DFT results

LiBaP in P63/mmc, (11-20) surface, 9.0 Å film; PBEsol; electron affinity: 2.09 eV
TaAsO5 in No. 85; r2SCAN+D3(BJ); formation energy: -2.23 eV per atom
GdCd3 in P63/mmc, (10-10) surface, 11.4 Å film; PBEsol+SOC; work function: 3.28 eV
Al3PAs2 in Pm, neutral As vacancy (site 3 of 4), 48-atom cell, from the pure elements; HSE06; formation energy: 4.56 eV
Ba4As2O(100) surface in No. 107, 7.6 Å slab; MACE-MPA-0 (machine-learned potential); surface energy: 0.46 J/m²
Mn3Rh in Pm-3m, (111) surface, 4.1 Å film; WC (remark: doubtful: it includes the strain energy of another functional's geometry); surface energy: 2.75 J/m²
Al4RhNiIr in No. 38; MACE-MPA-0 (machine-learned potential); volume: 14.6 Å³ per atom
Ga4NP2Sb in No. 25, neutral gallium-site vacancy (next to 2 N), 32-atom simulation cell, with respect to the elemental phases; HSE06 (remark: doubtful: it includes the strain energy of another functional's geometry); formation energy: 0.40 eV
Al4MoTi in No. 74; PBEsol; volume: 15.2 Å³ per atom
Fe3Ti2Zr(110) surface in No. 123, 6.3 Å slab; PBEsol; work function: 4.37 eV
La8P3NTe4 in No. 166, neutral tellurium-site vacancy (site 2 of 2), cell size N_atoms = 32; PBEsol; density of states within about 0.4 eV of the Fermi level: 0.490 states/eV per atom
InZnPtBa(11-20) surface in No. 160, 6.7 Å slab; PBEsol; work function: 2.94 eV